Compound	Case	Functional	Remark	Result
a-La₁₈.₁₈Hf₁₈.₁₈O₆₃.₆₄	In dopant on a Hf site (In_Hf), average over sites	HSE06	this method failed its lab check; a learned potential made the glass	acceptor level (0/-1) above Ev 0.84 eV; acceptor level (0/-1) below Ec 4.49 eV; double acceptor level (-1/-2) above Ev 4.82 eV; double acceptor level (-1/-2) below Ec 0.51 eV; triple acceptor level (-2/-3) above Ev 3.73 eV; triple acceptor level (-2/-3) below Ec 1.60 eV
amorphous 77.3HfO₂–19.6La₂O₃–3.1Ta₂O₅ (mol%)	-	r²SCAN	a learned potential made the glass	static relative permittivity εr 20.304
a-Si₄₉H₄₀N₁₁ (density 1.806 g/cm³)	-	r2SCAN+rVV10	a learned potential made the glass	κ_min (Cahill-Pohl, 300 K) 1.0 W/(m·K); Cahill-Pohl minimum thermal conductivity at high temperature 1.2 W/(m·K); longitudinal speed of sound 5.74 km s⁻¹; shear-wave velocity VS 3.34 km s⁻¹
a-Hf₀.₃₆Al₀.₃₅Zr₀.₂₉O₀.₉₅₁N₀.₅₈₃	-	r2SCAN+rVV10	a learned potential made the glass	harmonic cV at 500 K 0.447 J/g·K; harmonic cV at 600 K 0.465 J/g·K